VSn2PtTe8 (space group P-3m1) by HSE06 => magnetic moment 0.16 μB/atom
K2NaGeOF5 (space group I4mm), +0.75% biaxial strain in the (110) plane by HSE06 => a-axis length 5.834 Å, cell length c 8.496 Å, mass per unit volume 3.272 g/cm3, mean nearest-neighbour (NN) spacing 2.082 Å, shortest K–X distance (X in the first shell) 2.904 Å, longest center-to-vertex distance in the K coordination polyhedron 3.032 Å